Calculated properties

r2SCAN-D4/SMD//B3LYP-D4 with 12 explicit outer waters run on aqueous complexation reaction [Cr(H₂O)₆]³⁺ + C₂H₃O₂⁻ = [Cr(C₂H₃O₂)(H₂O)₅]²⁺ + H₂O, ligand, in any protonation state: acetate (remark: the same calculation in ωB97M-V/SMD missed its lab check; the method's mean absolute error on like measurements is 1.9 log units) finished: log10 of the binding constant at 25 °C = 5.2
ωB97M-V/C-PCM//B3LYP-D4 with no outer waters run on substitution of H₂O in [RhCl(H₂O)₅]²⁺ by Cl⁻ to give [RhCl₂(H₂O)₄]⁺ in water (remark: the same calculation in ωB97M-V/SMD missed its lab check) finished: log10 of the binding constant at 25 °C = 14.5
r2SCAN-D4/SMD//B3LYP-D4 with 12 explicit outer waters run on ligand substitution [Pt(H₂O)₄]²⁺ + C₂H₈N₂ ⇄ [Pt(C₂H₈N₂)(H₂O)₂]²⁺ + 2 H₂O in aqueous medium, ligand, in any protonation state: ethylenediamine (remark: the same calculation in ωB97M-V/SMD missed its lab check; the method's mean absolute error on like measurements is 1.9 log units; a structure keeps a stray imaginary mode) finished: log10 of the binding constant at 25 °C = 27.7
ωB97M-V/C-PCM//B3LYP-D4 with no outer waters run on [Zn(H₂O)₆]²⁺ + C₇H₆N₂ ⇌ [Zn(C₇H₆N₂)(H₂O)₅]²⁺ + H₂O in water, ligand, in any protonation state: benzimidazole (remark: the same calculation in ωB97M-V/SMD missed its lab check) finished: log10 of the binding constant at 25 °C = 2.7
PBE0-D3(BJ)/SMD//B3LYP-D4 with no outer waters run on [Ru(H₂O)₆]³⁺(aq) + C₄H₁₃N₃(aq) ⇌ [Ru(C₄H₁₃N₃)(H₂O)₃]³⁺(aq) + 3 H₂O, ligand, in any protonation state: diethylenetriamine (remark: the same calculation in ωB97M-V/SMD missed its lab check; the method's mean absolute error on like measurements is 8.8 log units) finished: log10 of the binding constant at 25 °C = 46.2
ωB97M-V/SMD//B3LYP-D4 with no outer waters run on aqueous equilibrium [Cu(H2O)6]²⁺ + P2O7⁴⁻ ⇌ [Cu(P2O7)(H2O)4]²⁻ + 2 H2O, ligand, in any protonation state: pyrophosphate (remark: this method missed its lab check; the method's mean absolute error on like measurements is 8.1 log units) finished: log10 of the binding constant at 25 °C = 31.6, standard Gibbs energy of reaction at 25 °C = -180.4 kJ/mol
LC-ωPBE-D3(BJ)/SMD//B3LYP-D4 with no outer waters run on the aqueous equilibrium [VOCl(H2O)4]⁺ + Cl⁻ ⇌ [VOCl2(H2O)3] + H2O (remark: the same calculation in ωB97M-V/SMD missed its lab check; the method's mean absolute error on like measurements is 8.8 log units) finished: log10 of the binding constant at 25 °C = 8.3
PBE0-D3(BJ)/SMD//B3LYP-D4 with no outer waters run on the aqueous equilibrium [Fe(NH3)3(H2O)3]²⁺ + NH3 ⇌ [Fe(NH3)4(H2O)2]²⁺ + H2O (remark: the same calculation in ωB97M-V/SMD missed its lab check; the method's mean absolute error on like measurements is 8.8 log units; a species may have a lower form) finished: log10 of the binding constant at 25 °C = 3.5